Simulation summary

Q: What does MS1 give for ordered FeIn0.125Ga0.125Al0.75 (Fmmm, #69) (remark: doubtful: the cells may be in different spin or electronic states, so their differences needn't come from the stated change)?
A: The magnetic moment is 0.4 Bohr magnetons per atom.

Q: What does DFT (PBEsol) give for PtNi$_6$Cu (P4/mmm)?
A: The magnetic moment is 0.4 Bohr magnetons per atom.

Task: estimate the DFT (PBEsol) result for a film with its surfaces parallel to the (010) planes of MgNi$_5$ (thickness ≈ 11 Å, Pd substituted for the outermost Ni).
Answer: magnetic moment 0.3 Bohr magnetons per atom

Q: What does hybrid DFT (HSE06) give for a (001) slab of Co$_8$Ga (I4/mmm) (3.5 Å slab) (remark: doubtful: the cells may be in different spin or electronic states, so their differences needn't come from the stated change)?
A: The magnetic moment is 1.7 Bohr magnetons per atom.